{"compound": "pristine molybdenum (110) substrate", "system": "surface Mo atom (bonded to 10 Mo, and to Ru of the adsorbate; 0.1 Å above the adsorbate-free surface's top heavy atom; one of 4 alike) beside the adsorbed product of the step RuCp2 → Ru(C5H5)* + C5H5*, coverage 0.89 per nm²", "method": "r2SCAN on r2SCAN+rVV10 geometries", "remark": "the product may have lower forms", "Mo Bader charge (ground state) [e]": 0.12, "Bader charge of Mo with the core hole (hole charge included) [e]": -0.36}
{"compound": "La-doped monoclinic HfO2 (P21/c) with La on 12.5% of cation sites and charge-compensating vacancies on 3.12% of O sites", "system": "stress-free, one quasi-random Hf28La4O62 cell", "method": "HSE", "remark": "not checked against measurements", "one third of the trace of the optical dielectric tensor": 4.20}
{"compound": "tetragonal (P42/nmc) HfO2 doped with 12.5 at.% Ti (cation basis)", "system": "clamped to the polar phase's (111) plane at -2% biaxial strain, in its own lowest orientation, one quasi-random Hf28Ti4O64 cell", "method": "r²SCAN", "remark": "not checked against measurements; the tetragonal cell is distorted, and is tetragonal only on average", "one third of the trace of the optical dielectric tensor": 4.86}
{"compound": "an isolated pair of neutral Ar and Zn atoms", "system": "lowest electronic state found, relative to the separate atoms", "method": "scalar-relativistic MP2", "remark": "not checked against measurements", "E_int at R = 0.5 Å [eV]": 1048.1, "E_int at R = 0.6 Å [eV]": 566.7, "E_int at R = 0.7 Å [eV]": 318.0, "E_int at R = 0.8 Å [eV]": 191.4, "E_int at R = 0.9 Å [eV]": 122.2, "E_int at R = 1 Å [eV]": 80.80}
{"compound": "amorphous In-Ga-Zn oxide (In:Ga:Zn = 2:2:1)", "system": "O atom (bonded to 2 In and 2 Zn at 1.97 to 2.19 Å), defect-free, quenched sample 5", "method": "HSE06 on r2SCAN geometries", "remark": "such values missed their lab check; a learned potential made the glass", "¹⁷O quadrupole coupling constant (C_Q) [MHz]": -3.10}
{"compound": "gas-phase dissociation RuCpEt(CO)2 → RuEt(CO)2 + Cp", "method": "PBE0-D3(BJ)//ωB97X-D3(BJ)", "remark": "not checked against measurements", "energy required to break the bond at T = 0 K [eV]": 3.64}
{"compound": "ZrCp(NMe2)3 adsorbed on bare AlN(10-10)", "system": "coverage 0.59 per nm², reacted: split into ZrC9H17N2 (on Al and N) and C2H6N (on Al), 1 Zr-N bond opened", "method": "r2SCAN+rVV10", "remark": "not checked against measurements; other products may be lower", "reactive adsorption energy E_ads vs. gas-phase adsorbate (more negative = stronger binding) [eV]": -5.29}
{"compound": "amorphous SiO2 surface with an OH density of 4.1 nm⁻²", "system": "reaction OH* + BuSH → SBu* + H2O (BuSH = butanethiol), 1.45 nm² cell", "method": "rev-vdW-DF2//r2SCAN+rVV10", "remark": "r2SCAN+rVV10 missed its lab check on barriers; one patch of a glass that a learned potential made; the slab has a lower form", "activation barrier relative to the adsorbed state [eV]": 1.58, "TS energy relative to separated reactants [eV]": 0.68}
{"compound": "low-density a-InGaZnO4 containing one V_O, ρ = 5.53 g cm⁻³", "system": "mean over samples", "method": "HSE", "remark": "a learned potential made the glass; not checked against measurements; the RPA puts such levels lower in energy", "E_C − ε(+2/0) with each charge state at its lowest-energy site [eV]": 0.02}
{"compound": "gaseous ReOF2", "system": "name: difluorooxorhenium", "method": "ωB97X-D3(BJ)", "zero-point energy E_ZP [eV]": 0.193}
{"compound": "cluster of 2 ruthenium atoms on a (0001)-oriented 4H-SiC substrate passivated with one H per uppermost Si atom", "system": "lowest form found, including any reaction with the surface", "method": "r2SCAN+rVV10", "remark": "it reacts with the surface, and a lower structure may well be missing", "shortest Ru-Ru bond length in the cluster [Å]": 2.89, "closest contact with a surface H atom [Å]": 1.61, "net Bader charge of the cluster [e]": -0.56, "net spin magnetisation of the cluster by Hirshfeld partitioning [Bohr magnetons]": 0.0, "metal–support adhesion energy of the whole cluster, with the free cluster held in its adsorbed shape (positive if bound) [eV]": 6.90}
{"compound": "α-AlF3(01-12) carrying one AlF3 adspecies", "system": "reaction Al* + 3 F* + Sn(acac)2(g) → AlF2(acac)(g) + SnF(acac)(g) at the added Al atom (originally bonded to 5 F), 1.92 nm² cell", "method": "ωB97M-V//r2SCAN+rVV10", "remark": "r2SCAN+rVV10 missed its lab check on which materials etch", "overall reaction energy per atom removed [eV]": 1.96}
{"compound": "trigonal hafnium copper phosphide (HfCu2P2)", "space_group": "P-3m1", "system": "r2SCAN structure", "method": "LAK", "average Fermi velocity [×10⁵ m/s]": 6.15}
{"compound": "tetragonal zirconia", "system": "Mo interstitial", "method": "r2SCAN with HSE06 band edges", "remark": "a lower state may be missing; an unsure finite-size correction; such peaks were too low in GaN", "luminescence band maximum for radiative capture of an electron by the defect with charge +3 [eV]": 2.31}
{"compound": "Ge(111), with one H on each top Ge atom", "system": "etch step (*Ge)3GeH + CF2(g) → (*Ge)2GeH-CF2-*Ge (CF2 inserting into the Ge-Ge back bond), 1.25 nm² cell", "method": "rev-vdW-DF2//r2SCAN+rVV10", "remark": "not checked against measurements", "ΔE_ads prior to reaction (< 0 when bound) [eV]": -0.14, "E(product) − E(separated reactants) [eV]": -0.83}
{"compound": "the reaction W(C6H6)* → W(cyclo[CCHCHCHCHCH])* + H* on Si-terminated tetragonal WSi2(112)", "method": "harmonic transition-state theory on r2SCAN+rVV10//rev-vdW-DF2", "remark": "the same calculation in rev-vdW-DF2 missed its lab check on barriers", "log10 of the rate constant of the forward reaction in s⁻¹ at 200 °C": -5.0, "log10 of the rate constant of the forward reaction in s⁻¹ at 300 °C": -1.8, "log10 of the rate constant of the forward reaction in s⁻¹ at 400 °C": 0.4, "log10 of the site-normalized backward rate constant in s⁻¹ at unit coverages, 300 °C": -5.5}
{"compound": "amorphous oxide with a metal composition of In:Ga:Zn = 2:1:1", "system": "O atom (bonded to 2 In and 1 Ga; 2.90 Å from the defect) at an O vacancy holding one H (charge +1; as H on metal; the missing O was bonded to 1 In and 2 Ga; nearest metals In at 1.9 Å, Ga at 2.4 Å, Ga at 2.7 Å, Zn at 3.2 Å and Zn at 3.3 Å)", "method": "LAK on r2SCAN geometries", "remark": "such values missed their lab check; a learned potential made the glass", "¹⁷O quadrupole coupling constant (C_Q) [MHz]": -3.82}
{"compound": "indium zinc oxide (amorphous, 1 In per 3 Zn)", "system": "O atom (bonded to 1 In and 3 Zn; to 2 In and 3 Zn without the defect; 3.56 Å from the defect) at interstitial H (charge -1; as a hydroxyl; nearest metals In at 2.3 Å, Zn at 2.4 Å, Zn at 2.6 Å, In at 2.7 Å and Zn at 2.7 Å)", "method": "HSE06 on r2SCAN geometries", "remark": "such values missed their lab check; a learned potential made the glass; it may ionize in a larger cell; metals trap two of the electrons, and in HSE06 such forms are almost never as stable as charge +1", "¹⁷O quadrupole coupling constant (C_Q) [MHz]": 0.90}
{"compound": "Ba-substituted perovskite SrTiO3 (3 Ba on Sr sites per 4 formula units)", "system": "lowest arrangement found, (111) film at -2% biaxial strain, space group Pm, pseudocubic axes a ≤ b ≤ c, single domain at 0 K and fixed strain", "method": "GGA-PBEsol", "remark": "the same calculation in r2SCAN+rVV10 missed its lab check; functionals disagree over twofold along one direction; functionals disagree on how polar it is; for one orientation of the dopants; the cell is polar, so this may be a frozen ferroelectric's response; omits the quantum motion that keeps real SrTiO3 non-polar", "smallest principal component of the static permittivity tensor": 80.8, "middle principal value of the diagonalised static permittivity tensor": 110, "maximum static dielectric eigenvalue ε_max": 114}
{"compound": "initially bare CoSi2(111), ending in a Si-Co-Si trilayer, after adsorbing 8.2 H per nm²", "system": "1.10 nm² cell", "method": "r2SCAN+rVV10", "Q_Bader (mean, before modification) of surface Co that ends up bonded to 1 added H [e]": -1.02, "Q_Bader (mean, after modification) of surface Co bonded to 1 added H [e]": -0.91, "⟨d(Co–Si)⟩ of the intact back bonds before modification for surface Co bonded to 1 of the added H atoms [Å]": 2.287, "average backbond length to Si after the modification for surface Co bound to 1 of the added H (intact backbonds only) [Å]": 2.307}
{"compound": "bare Ru(0001)", "system": "reaction HfCl4 → HfCl3* + Cl* at a full inhibitor layer of butanal (bound by butanal → C4H7O* + ½ H2; 3.8 per nm²), less one molecule per cell,, 1.57 nm² cell, gas at 10 Pa", "method": "transition-state theory on rev-vdW-DF2//r2SCAN+rVV10", "remark": "not checked against measurements; from a constrained structure, not a true saddle; the inhibitors move aside, over an unknown barrier; with estimated vibrations", "Arrhenius activation energy E_a with the adsorbed state as initial state, T = 250 °C [eV]": 0.23, "common logarithm of the forward reaction rate coefficient (per second, from the adsorbed state) at 250 °C": 10.9, "decadic logarithm of the reverse reaction rate constant, k in s⁻¹, at 250 °C": 8.3, "log10 of the one-way (forward) rate per site in s⁻¹ at 250 °C, with no reverse reaction": 4.1}
{"compound": "neutral hydrolysis of the Si–C bond of the SiC or SiCO model cluster Si(OH)3-C(SiH3)3 in water", "system": "3 further explicit waters, in pure water, direct path with no adduct", "method": "r2SCAN-D4/SMD//B3LYP-D4", "remark": "this method missed its lab check", "ΔG of the reactant complex vs. separated reactants (25 °C) [kJ/mol]": 3.4, "Gibbs energy of the transition state relative to the separated reactants (Si-O forms, Si-C breaks and 4 H transfers, 25 °C) [kJ/mol]": 108.8, "relative Gibbs energy of the post-reaction complex (25 °C, separated reactants as zero) [kJ/mol]": -64.2}
{"compound": "molecular H2 trapped interstitially in an amorphous In/Ga/Zn oxide, In:Ga:Zn = 3:1:1", "system": "mean over sites beside voids, Fermi level at the conduction band minimum, against H2 gas", "method": "HISS", "remark": "a learned potential made the glass; not checked against measurements", "defect formation energy for undissociated H2 at charge 0 [eV]": 0.16}
{"compound": "cubic cadmium telluride", "space_group": "F-43m", "system": "1/2[1-10](111) slip, in the shuffle set, under 3% compressive strain along the plane's normal, counting the work against that constant stress", "method": "HSE06 on r2SCAN geometries", "remark": "not checked against measurements", "unstable stacking energy, atoms relaxed only perpendicular to the fault plane [mJ/m²]": 495}